First-principles data

When BaAl2C2 (Amm2) is calculated with HSE06, the computed band gap is 1.27 eV.